DFT results

1. cotunnite-type CaH2: r2SCAN meta-GGA energy relative to the rutile structure -123.3 meV/atom
2. rutile-type PdF2 (space group P42/mnm), started as Pnnm: LDA (VWN) (remark: doubtful: it includes the strain energy of another functional's geometry) energy relative to the rutile structure -0.020 meV/atom